When Mo migration by the interstitial mechanism in zinc-blende GaP in F-43m (path: the lowest for long-range travel, charge 0) is calculated with r²SCAN (remark: a change of spin could lower the barrier; not checked against measurements), the diffusion barrier at -1.5% volume change under isotropic (hydrostatic) strain is 1.841 eV, the diffusion barrier at +1.5% volume change under isotropic (hydrostatic) strain is 1.561 eV, the minimum hopping barrier among orientations at ε_biaxial = -2% in the (001) plane is 1.816 eV, the minimum hopping barrier among orientations at ε_biaxial = +2% in the (001) plane is 1.423 eV, the Em under [110] uniaxial stress at -1% strain (most favourable orientation) is 1.697 eV and the Em under [110] uniaxial stress at +1% strain (most favourable orientation) is 1.610 eV.

We ran r²SCAN on interstitial vanadium diffusion in rutile GeO2 in P4_2/mnm (path: the lowest for long-range travel along one line, charge +2) (remark: the supercell may bias an open shell's anisotropy; not checked against measurements) and found that its diffusion barrier at -1.5% volume change under isotropic (hydrostatic) strain is 1.418 eV, its diffusion barrier at +1.5% volume change under isotropic (hydrostatic) strain is 1.321 eV, its Em at -2% biaxial (001) in-plane strain is 1.477 eV, its Em at +2% biaxial (001) in-plane strain is 1.340 eV, its Em under [100] uniaxial stress at -1% strain (most favourable orientation) is 1.458 eV and its Em under [100] uniaxial stress at +1% strain (most favourable orientation) is 1.436 eV.

When Sn_i diffusion in cubic CaF2 (path: the lowest for long-range travel, charge +2) is calculated with r²SCAN (remark: depends on the cell's size; a rival form or path lies close; not checked against measurements), the diffusion barrier at -1.5% volume change under isotropic (hydrostatic) strain is 2.691 eV, the diffusion barrier at +1.5% volume change under isotropic (hydrostatic) strain is 2.600 eV, the minimum hopping barrier among orientations at ε_biaxial = -2% in the (001) plane is 2.686 eV, the Em under [110] uniaxial stress at -1% strain (most favourable orientation) is 2.610 eV and the Em under [110] uniaxial stress at +1% strain (most favourable orientation) is 2.585 eV.